Simulation summary

According to LDA, neutral Cu on the Ge site in Cu5Ge (C2/m) (36-atom simulation cell) has an electronic density of states near the Fermi level (within about 0.4 eV) of 0.303 states/eV per atom.

According to LDA, neutral Se on the Pb site (site 3 of 4) in Pb4S3Se (Cmmm) (32-atom supercell, referenced to the pure elements) (remark: doubtful: it includes the strain energy of another functional's geometry) has a defect formation energy of 2.6 eV.

According to r²SCAN, the (100) surface of InGa4P5 (I-4m2) (3.9 Å film) has an E_surf of 0.7 J/m2.

According to HISS, In3Te (R-3m) has an electronic density of states near the Fermi level (within about 0.4 eV) of 0.361 states/eV per atom.

At the GGA-PBEsol level, Au2Zn2Al (Cmc2_1) shows a formation enthalpy of -0.3 eV atom⁻¹.

At the r²SCAN level, neutral Mn on the Mo site in Mo2CrMn3 (R-3m) (24-atom simulation cell) (remark: doubtful) shows an average outward displacement of the defect's nearest neighbors of -0.010 Å and a largest displacement of a host atom of 0.081 Å.

According to vdW-DF3-opt1, the (11-20) surface of Pt3Cu4Al (R3m) (6.8 Å film) has an electronic density of states near the Fermi level (within about 0.2 eV) of 0.691 states/eV per atom.

According to r²SCAN, Cl substituting for O in Ni3AuO (Pm-3m) (1/7 substitution) has a unit cell dimension a of 3.868 Å, a mean distance between the dopant and its 6 nearest neighbours of 2.072 Å and a change in average atomic volume of 2.818 %.

At the r2SCAN+rVV10 level, a neutral K monovacancy (site 2 of 2) in K4Ag2SbBi (Amm2) (32-atom supercell, referenced to the pure elements) shows a defect formation energy of 2.0 eV.

At the r²SCAN level, a neutral Al monovacancy (next to 2 As and 2 P) in Al2B4PAs5 (Cm) (36-atom simulation cell) (remark: doubtful) shows a net spin magnetization integrated over the cell of 0.333 Bohr magnetons and a highest spin moment of any atom of 0.059 Bohr magnetons.

At the r²SCAN level, Ti substituting for Cr in Nb3Cr (Fm-3m) (1/8 substitution) shows an electronic density of states near the Fermi level (within about 0.4 eV) of 1.260 states/eV per atom.

According to r²SCAN, the (110) surface plane of Sc5ZrAu4 (P4/mmm) (slab thickness = 4.7 Å) has an electronic density of states near the Fermi level (within about 0.2 eV) of 0.995 states/eV per atom.

At the TASK level, the (110) surface plane of Zr2InAl (P4/mmm) (slab thickness = 4.3 Å) (remark: doubtful: the run may have ended in a false, metastable or unconverged electronic or spin state) shows an E_vac − EF of 3.4 eV.

According to PET-MAD-S 1.6 (machine-learned potential), a neutral Ga monovacancy (7-fold site) in Sr3Ag2Ga7 (C2/m) (36-atom supercell, referenced to the pure elements) has a defect formation energy of 0.9 eV.

At the r2SCAN+rVV10 level, the (100) surface plane of Y2Ge5 (Pmmn) (slab thickness = 7.8 Å) (remark: doubtful) shows an electronic density of states near the Fermi level (within about 0.2 eV) of 0.292 states/eV per atom.

At the r2SCAN+SOC level, BaCu (R-3m) shows an electronic density of states near the Fermi level (within about 0.2 eV) of 0.685 states/eV per atom and a Fermi velocity averaged over the Fermi surface of 3.467 10⁵ m/s.

At the HSE06@PBE level, the (11-20) surface plane of Na4HgP2 (R-3m) (slab thickness = 7.5 Å) shows a calculated band gap of 1.1 eV.

According to r2SCAN+SOC, the (10-10) surface plane of WMoC (P-3m1) (slab thickness = 10.5 Å) has an E_surf of 3.2 J/m2.

According to HISS, the (100) surface of Ti3Au4Al (I4/mmm) (8.8 Å film) has a calculated band gap of 0.0 eV.

According to GAM, SrCuBi (P6_3/mmc) (remark: doubtful: it includes the strain energy of another functional's geometry) has a formation enthalpy of -0.2 eV atom⁻¹.

According to PET-OMat-S (machine-learned potential), In2Ga3P4As (Cm) (remark: without LO-TO splitting) has an ω_max(Γ) of 348 1/cm.

At the MACE-MPA-0 (machine-learned potential) level, LaRh6In5 (Cmmm) (remark: without LO-TO splitting) shows an ω_max(Γ) of 180 1/cm.

According to GGA-PBEsol, Ba2SrGaO (P4/mmm) has a bulk modulus K of 38 GPa.

According to HSE06, Zr3IrNi2Zn3 (P-62m) has a calculated band gap of 0.0 eV.